At the MEAM (force field) level, the (10-11) surface of NiCu (space group R-3m) (6.4 Å film) shows a surface energy of 1.52 J/m2.

According to DFT-PBEsol, sulfur-site phosphorus (next to 1 Mo and 2 Nb) in a sheet of MoNbS₂Se₂ (substituted fraction x = 1/12) has a density of states within about 0.4 eV of the Fermi level of 0.522 states/eV per atom.

According to DFT-r2SCAN, intermetallic IrRh₃ (space group I4/mmm) has a formation energy of -0.02 eV/atom.

According to HISS, the (11-20) surface of RbScS2 (space group R-3m) (9.5 Å film) has an ionization potential of 5.08 eV.

According to DFT-HSE06, a neutral selenium monovacancy (site 2 of 4) in LaKGeSe₄ (space group P2₁) (cell size N_atoms = 28) has a calculated widest gap near the Fermi level of 2.363 eV and a calculated gap between filled and empty levels of 2.363 eV.

According to DFT-HSE06, intermetallic ZrIn₂Ga (space group P4/mmm) has a density of states within about 0.4 eV of the Fermi level of 0.348 states/eV per atom.

According to r²SCAN+rVV10, MnZn₂N₃ (manganese zinc nitride) (space group Cmc2₁) (remark: not the ground state) has a magnetic moment of 0.33 μB/atom.

According to DFT-r2SCAN, copper niobate (CuNb₂O₆) (space group P-1) (remark: not the ground state) has a lattice constant a of 3.850 Å, a lattice constant b of 5.149 Å and a lattice constant c of 6.469 Å.

At the BEEF-vdW level, tungsten-site niobium (next to 10 Si) in W₃TaGeSi₇ (space group P4mm) (with 16.7% niobium) shows a density of states within about 0.4 eV of the Fermi level of 0.236 states/eV per atom.

At the HISS level, intermetallic Ba₂Sr₃Ca (space group Amm2) shows a calculated band gap of 0.00 eV.

At the DFT-PBEsol level, oxygen-site nitrogen (site 3 of 7) in GeSi₄O₁₀ (space group Cm) (substituted fraction x = 1/20) shows a net spin moment of the cell of 1 μB and a largest spin moment on one atom of 0.569 μB.

According to DFT-HSE06, the (11-20) surface of NaO (space group P63/mmc) (7.4 Å film) has an ionization potential of 3.75 eV.

At the DFT-r2SCAN level, the (010) surface of Fr₄RbBr₅ (francium rubidium bromide) (space group Immm) (slab thickness = 14.5 Å) shows an electron affinity of 1.34 eV.

According to RS-DDH, a neutral native indium interstitial in MoZnInF₆ (molybdenum zinc indium fluoride) (space group P312) (cell size N_atoms = 27) (remark: doubtful) has a net spin moment of the cell of 8 μB.

According to AM05, a neutral native yttrium interstitial in La₅YAs₆ (lanthanum yttrium arsenide) (space group C2/m) (36-atom supercell, elemental reference states) (remark: doubtful: it includes the strain energy of another functional's geometry) has a formation energy of 1.62 eV.

At the DFT-PBEsol level, the (100) surface of intermetallic Hf₃RhCo₂ (space group Cmmm) (slab thickness = 6.7 Å) shows a calculated band gap of 0.00 eV.

According to DFT (LDA), Pb₃S₂Se (space group Immm) has a calculated smallest direct gap of 0.227 eV.

According to HSEsol, cobalt-site platinum in intermetallic MgZrIrCo (space group F-43m) (substituted fraction x = 1/8) has a density of states within about 0.4 eV of the Fermi level of 0.355 states/eV per atom, a spin polarisation near the Fermi level of 0.58 % and a largest spin moment on one atom of 1.623 μB.

According to DFT-r2SCAN, intermetallic Ta₂NbGa₂ (space group P4/mbm) has a lattice constant a of 6.873 Å and a lattice constant c of 3.501 Å.

According to DFT-HSE06, the (101) surface of BaZnSe₂ (barium zinc selenide) (space group P4₂/m) (slab thickness = 12.8 Å) has a calculated band gap of 2.92 eV.

At the DFT-HSE06 level, BiAgSF₂ (space group Cmcm) shows a lattice constant a of 3.855 Å, a lattice constant b of 14.55 Å, a lattice constant c of 7.235 Å, a density of 6.333 g/cm³, a mean distance to the nearest neighbour of 2.339 Å and a shortest distance between two atoms of 2.328 Å.

According to SOGGA, the (11-20) surface of MgAgCl₃ (magnesium silver chloride) (space group R-3) (slab thickness = 6.5 Å) has a calculated band gap of 3.05 eV.

At the HSE12s level, a neutral gallium monovacancy in BiGaSe₃ (bismuth gallium selenide) (space group P-1) (cell size N_atoms = 30) (remark: doubtful) shows a net spin moment of the cell of 1 μB.

At the BEEF-vdW level, a neutral antimony monovacancy (site 5 of 7) in InGa₅AlSb₇ (indium gallium aluminum antimonide) (space group Cm) (42-atom supercell, elemental reference states) (remark: doubtful: it includes the strain energy of another functional's geometry) shows a formation energy of 0.91 eV.

At the DFT-PBEsol level, the (001) surface of ZrMnGe (zirconium manganese germanide) (space group I4/mmm) (slab thickness = 13.5 Å) shows a magnetic moment of 0.39 μB/atom.

At the PBEsol+DMFT level, nickel-site zinc (site 2 of 2) in ScSbNi₂O₆ (space group R3) (substituted fraction x = 1/8) shows a largest lasting moment of a d shell in the paramagnet of 1.885 μB and a largest instantaneous moment of a d shell of 1.920 μB.

According to DFT-PBEsol, intermetallic Au₂AgZn (space group P4/mmm) has a density of states within about 0.2 eV of the Fermi level of 0.269 states/eV per atom, a mean Fermi velocity of 10.60 10⁵ m/s, a shear modulus (Hill average) of 24.62 GPa, a Young's modulus (Hill average) of 69.87 GPa, an elastic constant C11 of 157.5 GPa and an elastic constant C12 of 130.5 GPa.

At the DFT-r2SCAN level, the (10-10) surface of intermetallic Y₃NiIn₃Sn₂ (space group P-62m) (slab thickness = 6.5 Å) shows a mean distance to the nearest neighbour of 2.858 Å, a distance between the film's outermost nuclei of 4.726 Å and a shortest distance between two atoms of 2.764 Å.

According to rVV10, a neutral Ga vacancy (site 1 of 4) in In4Ga4SSe7 (space group P1) (32-atom cell, from the pure elements) has a formation energy of 2.24 eV.

According to GAM, cobalt-site nickel in intermetallic TiFeCo₄ (space group F-43m) (substituted fraction x = 1/16) (remark: doubtful) has a density of states within about 0.4 eV of the Fermi level of 1.148 states/eV per atom, a spin polarisation near the Fermi level of -62.52 %, a net spin moment of the cell of 31.43 μB and a largest spin moment on one atom of 2.935 μB.

According to rVV10, a sheet of In2Te3 (space group P1) (2 layers) has a calculated band gap of 0.16 eV. Experiment gives bulk In2Te3 (high-temperature, sphalerite, F-43m) a band gap of 1.04 eV (298 K).

At the rVV10 level, a two-dimensional crystal of HfSSe (space group C2/m) (2 layers thick) shows a cleavage energy of 0.38 J/m2.